Computed values

Calculations on LiPdRhF₆ in P3̄1c with r2SCAN yield a formation enthalpy of -2.01 eV/atom.
With r2SCAN+U, we obtain for TlMoF₈ in I4̄m2 a formation enthalpy of -2.34 eV/atom.
Calculations on Ni₆GaAl in P4/mmm with r2SCAN yield a formation enthalpy of -0.35 eV/atom.
With vdW-DF-cx, we obtain for PbSn₂Br₂F₄ in Fmm2 a formation enthalpy of -1.83 eV/atom.
With r2SCAN+rVV10, we obtain for Cs₂HgZnF₆ in P6̄m2 a formation enthalpy of -2.54 eV/atom.
Calculations on Pd₅Cu₁₀Sn₃ in I4mm with r2SCAN yield a V/N of 14.3 Å³/atom.
Calculations on ZnFe₂TcO₆ in R3 with r2SCAN+U yield a calculated Eg^dir of 1.66 eV.
With r2SCAN, we obtain for SrRuH₃ in Pm3̄m a V/N of 10.5 Å³/atom.